Simulation summary

Formula & Symmetry & System & Theory & Remark & Result \\
\hline
ordered AlSe0.75S0.25 & P3m1 & - & r2SCAN+rVV10 & - & minimum optical phonon frequency ω_min at the Γ point (imaginary modes negative) 23.57 cm⁻¹ \\
rhombohedral LaGaO3 & R-3c & - & DFT-PBE & - & minimum optical phonon frequency ω_min at the Γ point (imaginary modes negative) 24.11 cm⁻¹ \\
zirconium tin chloride ZrSnCl8 & P2 & - & PET-OMAD-S+D3(BJ) (machine-learned potential) & - & minimum optical phonon frequency ω_min at the Γ point (imaginary modes negative) 45.58 cm⁻¹ \\
ScGa4BN6 & P3m1 & - & MACE-MPA-0 (machine-learned potential) & - & minimum optical phonon frequency ω_min at the Γ point (imaginary modes negative) -92.24 cm⁻¹ \\
ordered Hf0.5Zr0.5O2 & P-4m2 & -1.5% biaxial strain in the (001) plane & DFT (LDA) & - & minimum optical phonon frequency ω_min at the Γ point (imaginary modes negative) 132.0 cm⁻¹ \\
indium gallium aluminum antimonide InGaAlSb3 & Cm & - & MACE-MPA-0 (machine-learned potential) & - & minimum optical phonon frequency ω_min at the Γ point (imaginary modes negative) 51.53 cm⁻¹ \\
Mg2CdZn3O6 & R3 & +2.4% uniaxial strain along [0001], other dimensions held & DFT-PBEsol & - & minimum optical phonon frequency ω_min at the Γ point (imaginary modes negative) 81.97 cm⁻¹ \\
manganese titanium oxide MnTiO3 & Imma & - & rigid-ion Morse (force field) & not the ground state & minimum optical phonon frequency ω_min at the Γ point (imaginary modes negative) -58.31 cm⁻¹ \\
Sn2Ge3Si3 & P3m1 & at 2 GPa & PET-OMAD-S (machine-learned potential) & - & minimum optical phonon frequency ω_min at the Γ point (imaginary modes negative) 22.13 cm⁻¹ \\
ReMoO6 & P4/mbm & - & PET-OMat-S (machine-learned potential) & - & minimum optical phonon frequency ω_min at the Γ point (imaginary modes negative) -119.4 cm⁻¹ \\
C15 ZrV2 & Fd-3m & - & MACE-MPA-0 (machine-learned potential) & - & minimum optical phonon frequency ω_min at the Γ point (imaginary modes negative) -26.04 cm⁻¹ \\
Zn2HgSeTe2 & P3m1 & - & SevenNet-0 (machine-learned potential) & - & minimum optical phonon frequency ω_min at the Γ point (imaginary modes negative) 27.26 cm⁻¹ \\
AuAlOSe & P4/nmm & - & MACE-MPA-0 (machine-learned potential) & - & minimum optical phonon frequency ω_min at the Γ point (imaginary modes negative) 21.85 cm⁻¹ \\
intermetallic PdMn2 & P-3m1 & - & DFT-PBE & not the ground state & minimum optical phonon frequency ω_min at the Γ point (imaginary modes negative) 81.55 cm⁻¹ \\
ordered Sn0.125Si0.375Ge0.5 & P-4m2 & +1.6% uniaxial strain along [001] & PET-MAD-S 1.6 (machine-learned potential) & - & minimum optical phonon frequency ω_min at the Γ point (imaginary modes negative) 63.41 cm⁻¹ \\
ordered NaMg0.5Cd0.5 & P63/mmc & +4.5% uniaxial strain along [1-100] & DFT (LDA) & - & minimum optical phonon frequency ω_min at the Γ point (imaginary modes negative) 38.47 cm⁻¹ \\
ordered Mg0.5Zn0.5Se & P-4m2 & +1% biaxial strain in the (100) plane & PET-MAD-S 1.6 (machine-learned potential) & - & minimum optical phonon frequency ω_min at the Γ point (imaginary modes negative) 79.42 cm⁻¹ \\
tantalum niobium phosphide Ta2NbP3 & P3m1 & - & PET-OMat-S (machine-learned potential) & doubtful: it relaxed to a cell whose proportions differ from the given one's by over 8% & minimum optical phonon frequency ω_min at the Γ point (imaginary modes negative) -68.49 cm⁻¹ \\
In3GaN4 & Pm & +2.4% shear strain between [010] and [100] & DFT-r2SCAN & - & minimum optical phonon frequency ω_min at the Γ point (imaginary modes negative) 86.37 cm⁻¹ \\
calcite-type ScBO3 & - & at 3 GPa & DFT-PBE & - & minimum optical phonon frequency ω_min at the Γ point (imaginary modes negative) 178.2 cm⁻¹; average electronic part of the relative permittivity 3.908 \\
B11 TiAg & P4/nmm & - & DFT-r2SCAN & - & minimum optical phonon frequency ω_min at the Γ point (imaginary modes negative) 138.3 cm⁻¹ \\
herzenbergite (SnS) & - & - & DFT (LDA) & - & minimum optical phonon frequency ω_min at the Γ point (imaginary modes negative) 44.18 cm⁻¹ \\
MoS2 & - & sheet, +4% biaxial strain in its plane & MACE-MPA-0+D3(BJ) (machine-learned potential) & - & minimum optical phonon frequency ω_min at the Γ point (imaginary modes negative) 236.5 cm⁻¹ \\
FeCo2Ni & P4mm & - & PET-OMat-S (machine-learned potential) & - & minimum optical phonon frequency ω_min at the Γ point (imaginary modes negative) 134.7 cm⁻¹ \\